## SnGeO4 (P2/c), (001) surface, 5.1 Å film
DFT (PBE) results
calculated smallest direct gap: 2.762 eV

## PbSnSTe (#160), (11-20) face, d_slab = 4.4 Å
HSE06 hybrid DFT results
calculated smallest direct gap: 1.941 eV